Calculated properties

DyAlO3 in Pnma
functional: r²SCAN0
remark: 4f levels left out
computed energy band gap: 8.7 eV

lithium niobium oxide (LiNb2O5) in P1, (10-1) surface plane
functional: r²SCAN
E_surf: 0.9 J/m²